Calculated properties

Calculations on Sr2NiRhO6 in I4/m with r2SCAN+U yield a density of 5.99 g/cm³.

Calculations on Nb4BiSe in P4mm with DFT-r2SCAN yield a G-modulus of 26.5 GPa and a modulus of elasticity of 68.6 GPa.

Calculations on CaTiN2 in Pmmn with DFT-r2SCAN yield a total magnetic moment per atom of 0.00 μB/atom.

Calculations on Hf4Nb2Mn7 in R-3m with DFT-r2SCAN yield a G-modulus of 85 GPa and a modulus of elasticity of 199 GPa.

Calculations on NaScTe2 in R-3m with DFT-r2SCAN yield a cell volume per atom of 29.0 Å³/atom.

Calculations on SrW2Ni in P21/m with DFT-r2SCAN yield a formation energy from the elements of 0.07 eV atom⁻¹.

With DFT-r2SCAN, we obtain for dimanganese phosphide in Cmcm a formation energy from the elements of -0.33 eV atom⁻¹.

With r2SCAN+U, we obtain for TiTcO4 in P21/c a G-modulus of 105 GPa and a modulus of elasticity of 275 GPa.